DFT results

Cleavage through a sheet of V on Ir sites in the (111) plane of Ir (space group #225) (vanadium sheet concentration 3.91/nm², equivalent to 1 in every 4 primitive planar cells, neutral supercell, split at an interlayer distance of 2.22 Å) was studied in DFT (r2SCAN), where its largest magnetic moment on any atom after rigid separation by 0.45 Å equals 0.96 μB, its largest magnetic moment on any atom after rigid separation by 0.65 Å equals 1.07 μB, its largest magnetic moment on any atom after rigid separation by 0.9 Å equals 1.14 μB, its largest magnetic moment on any atom after rigid separation by 1.4 Å equals 1.18 μB, its largest magnetic moment on any atom after rigid separation by 2.2 Å equals 1.17 μB and its largest magnetic moment on any atom after complete rigid separation equals 1.13 μB.
A free-standing 1.03 nm diameter [2-1-10] nanowire of Ti (space group P63/mmc) (14 atoms per repeat) was studied in RPBE on rescaled r²SCAN geometries (remark: a lower magnetic state may have been missed), where its largest local magnetic moment on any atom equals 0.89 μB, its lowest site magnetic moment (largest moment taken as positive) equals -0.63 μB and its sum of local magnetic moments per 14-atom cell equals 3.25 μB.
A free-standing 1.18 nm diameter [110] nanowire of OsSi (space group Pm-3m) (36 atoms per repeat, as Os18Si18) was studied in RPBE on rescaled r²SCAN geometries (remark: functionals differ widely on its moments; its moments gain little, and may vanish with more k-points), where its largest local magnetic moment on any atom equals 0.05 μB, its lowest site magnetic moment (largest moment taken as positive) equals 0.00 μB and its sum of local magnetic moments per 36-atom cell equals 0.19 μB.
Within DFT (PBEsol), a free-standing 0.48 nm diameter [100] nanowire of Ni (space group #225) (periodic cell containing 6 atoms) is found to have a largest local magnetic moment on any atom of 0.80 μB, a lowest site magnetic moment (largest moment taken as positive) of 0.78 μB and a sum of local magnetic moments per 6-atom cell of 4.76 μB.